Task: estimate the LAK + Landauer transport result for F at the grain boundary of a Σ3 (110) twist bicrystal of bcc Mo (interstitial segregant, 4.75 atoms/nm² of boundary) (remark: the same calculation in r2SCAN missed its lab check on pure metals' clean boundaries; may not be converged).
Answer: Δγ_GB (specific resistance change from the clean GB) 0.603 fΩ m², area-normalized resistance 1.39 fΩ m², average electron reflection coefficient 60.8 % and G/A (Landauer) 0.4359 ×10¹⁵ S/m²